Compound, Symmetry, Method, in-plane electron effective mass [mₑ], m*_DOS (electrons) [mₑ], Effective density of states for electrons at room temperature [per cm³], E(next same-spin CB) − E(lowest CB) [eV], Effective mass of holes [mₑ], mh* (∥ layers) [mₑ]
chromium thiophosphate, C2/m, r²SCAN+rVV10, 0.82, 1.5, 4.4e+19, 0.14, 1.7, 1.1